With HISS, we obtain for Hf on Si's site near the interface of monoclinic HfO2(001) on amorphous SiO2 (interface 2, depth 1.6 Å into a-SiO2, 4 oxygen neighbors) (remark: one site in one model; includes a wider rearrangement of the stack; its depth differs with its charge; the same calculation in HSE06 missed its lab check) a CTL (+1/0) relative to the m-HfO2 VBM of 0.11 eV.
With CCSD(T)//ωB97X-D3(BJ), we obtain for the gas-phase dissociative ionization e⁻ + AlCl2(dmp) → AlCl2⁺ + dmp + 2 e⁻ (dmp: 3-dimethylaminopropyl) (remark: not checked against measurements) a thermochemical threshold at 0 K of 12.67 eV.
Calculations on NbSi2 (P6_222, No. 180) (C40, [01-10](0001) shear, all other σ_ij = 0) with r2SCAN meta-GGA yield a normal strain ε_n across the shear plane at γ = 19.7% of 1.9 %, a normal strain ε_n across the shear plane at γ = 20.4% of 2.0 %, a normal strain ε_n across the shear plane at γ = 21% of 2.1 %, a normal strain ε_n across the shear plane at γ = 21.4% of 2.0 %, a normal strain ε_n across the shear plane at γ = 21.9% of 2.0 % and a normal strain ε_n across the shear plane at γ = 22.8% of 1.9 %.
With PBEsol ΔSCF on HSE06 geometries, we obtain for an N atom (bonded to 2 Al at 1.84 to 1.96 Å and 2 Ga at 1.90 to 1.91 Å; 4.6 Å from the defect's centre; 1.3 Å into the Al0.25Ga0.75N from the interface at the N face (000-1) of Al0.25Ga0.75N) at an N vacancy (charge +2; spin moment 1 μB; 5.8 Å into the Al0.25Ga0.75N from the interface at the N face (000-1) of Al0.25Ga0.75N) in a stack of Si3N4 on the polar faces of Al0.25Ga0.75N (remark: atoms' shifts narrowly missed their lab check; one small model of the interface) a ΔE_init(N 1s) relative to the mean binding energy inside defect-free Al0.25Ga0.75N of 0.11 eV and a screening part of ΔBE(N 1s) vs. avg. BE inside defect-free Al0.25Ga0.75N of 0.22 eV.
Calculations on low-density a-SiO2 with one extra La atom (q = +1, midgap Fermi level, mean over the most stable site in each supercell) with PBEsol on r²SCAN geometries (remark: not checked against measurements; the glass is a bond-switching model) yield a dissolution energy relative to bulk La of -1.14 eV and a solution energy (atomic La reference) of -5.88 eV.
With RPBE on r²SCAN geometries, we obtain for interstitial Pd in amorphous TaC (relaxation started from the biggest holes in the network, averaged over sites) (remark: the same calculation in r2SCAN missed its lab check; a learned potential made the glass; the glass settled further at some sites; some hops end in hardly any well; single hops understate the barrier to diffusion) a minimum migration energy for one hop of 1.61 eV and a solution energy at the transition state of the lowest-barrier hop (bulk Pd reference) of 1.25 eV.
Calculations on the gas-phase ligand exchange Ru(CH3)Cp(CO)2 + GeH4 → RuHCp(CO)2 + GeH3CH3 with ωB97M-V//ωB97X-D3(BJ) (remark: not checked against measurements) yield a heat of reaction ΔH at 298 K of -56.4 kJ/mol, a Gibbs free energy change for the reaction at 100 °C and 1 bar of -63.7 kJ/mol, a Gibbs free energy change for the reaction at 200 °C and 1 bar of -65.7 kJ/mol, a Gibbs free energy change for the reaction at 300 °C and 1 bar of -67.7 kJ/mol and a Gibbs free energy change for the reaction at 400 °C and 1 bar of -69.7 kJ/mol.
Calculations on the band of the antisymmetric C-H stretch of CH2 bonded to C and N (mixed with the C-H stretch of CH3 bonded to N; one mode per cell) at the reacting site before the step N-Hf(NH2)(NEtMe)2* + NH3 → N-Hf(NH2)2(NEtMe)* + HNEtMe (earlier: Hf(NEtMe)4 binds at N-H and loses NEtMe as HNEtMe, then NH3 replaces the grafted group's NEtMe with NH2, releasing HNEtMe) on β-phase Si3N4 (0001) surface with areal densities of 6.0 NH2/nm² and 6.0 NH/nm² (A_cell = 1.5 nm²) with r²SCAN+rVV10 (remark: such values missed their lab check in r2SCAN+rVV10) yield a harmonic frequency of 2899 cm-1, an anharmonic wavenumber ν̃_anh (Morse approximation) of 2761 cm-1 and an ω_harm (D in place of H) of 2149 cm-1.
With DFT (PBEsol), we obtain for a single Co adatom on Ru(0001) with Ga in a quarter of its top layer (remark: the added element's arrangement is assumed) a shortest interatomic distance to Ru at the top of the lowest hopping barrier of 2.21 Å, a Δz from the clean surface's topmost atom, at the saddle point of the hop with the lowest activation energy of 1.47 Å, a Bader charge at the saddle point for the most favorable hop of 0.06 e and a Hirshfeld spin moment (absolute value) of the diffusing adatom at the top of the lowest hopping barrier of 1.69 μB.
Calculations on an ordered monolayer of the thiol C10H5F17S (R-SH → RS* + ½ H2, R = 1H,1H,2H,2H-perfluorodecyl) on uncoated NiAl(110) substrate (grafting density 2.47 molecules/nm², 2 per simulation cell) with optB88-vdW on rev-vdW-DF2 geometries (remark: not checked against measurements) yield an average reaction energy per adsorbate (uncoated surface and gas as reference, negative = favourable) of -2.14 eV.
Calculations on the reaction Si-O + CH3OH → Si-OCH3 + H-O of one molecule with one Si-O bond in organosilicate glass (SiCOH) with 25% of the bridging O atoms replaced by CH2 (Si32C16O48H32 supercell) (single typical site: bond length 1.62 Å, Si under attack with 3 O and 1 C neighbors, departing O with 2 Si neighbors and a bond angle of 133°) with r²SCAN+rVV10 (remark: this method missed its lab check on reaction energies; the glass is a bond-switching model) yield a ΔG of reaction at 25 °C, 1 bar per gas of 1.68 eV, a ΔG of reaction at 400 °C, 1 bar per gas of 2.39 eV and a ΔG of reaction at 900 °C, 1 bar per gas of 3.30 eV.
Calculations on Tc on Al's site in wurtzite AlN (P63mc) (charge -2, spin 2, about Cs symmetry, nucleus: Al with 4 N at 1.81 to 1.92 Å, 3.27 Å from the atom with the most spin, mean of 2 alike) with DD-PBE0 on HSE06 geometries yield a ²⁷Al quadrupolar coupling constant of -6.95 MHz and a net spin within the atom's Voronoi cell of 0.022 electrons.
With r2SCAN meta-GGA, we obtain for C on P's site next to a vacancy of P in zinc-blende InP (F-43m) (charge +2, Cs symmetry, atom: the defect's C, with 4 In as neighbours) a highest single-atom vibrational wavenumber with all other atoms frozen of 568 cm-1, an Einstein wavenumber along the intermediate principal axis (all other atoms fixed) of 527 cm-1 and a single-atom vibrational frequency in the softest direction with all other atoms frozen of 460 cm-1.
Calculations on polar orthorhombic (Pca21) HfO2 with N on 3.12% of the anion sites and H on 3.12% of the anion sites (stress-free, Hf32O60N2H2 cell) with r2SCAN meta-GGA yield an ε_r^S (static, mean) of 21.3, a low-frequency dielectric constant along [100], the long axis, at constant strain of 19.2, a static dielectric constant along b at fixed strain of 22.4 and a κ along the polar axis c (static, fixed strain) of 22.4.
With HSE06 + one-dimensional multiphonon theory, we obtain for an As-on-Ga substitution (AsGa) in GaN (spin-polarized, total moment 0 μB at charge state +2 and 1 μB at charge state +1) (remark: one charge is never the lowest (negative U); from an extrapolated curve; such values missed their lab check badly, and real capture can be far faster) an electron trapping cross-section at 300 K, direct multiphonon mechanism, trap charge +2 before capture of 4.9e-14 cm², an electron trapping cross-section at 150 K, direct multiphonon mechanism, trap charge +2 before capture of 1.8e-14 cm², a direct multiphonon rate coefficient for electron capture at T = 300 K into the defect with initial charge q = +2 of 1.3e-06 cm³/s and a thermal activation energy of σ_n near 300 K, electron capture at q = +2 of 0.05 eV.
With transition-state theory on RPBE with PBEsol's prefactor, we obtain for a nitrogen adatom on tungsten (211) (remark: the same calculation in r2SCAN+rVV10 missed its lab check on barriers) a hopping rate per path in the easiest direction at 25 °C of 0.054 s⁻¹, a hopping rate per path in the easiest direction at 100 °C of 39 s⁻¹, a hopping rate per path in the easiest direction at 250 °C of 73000 s⁻¹ and a hopping rate per path in the easiest direction at 400 °C of 4.8e+06 s⁻¹.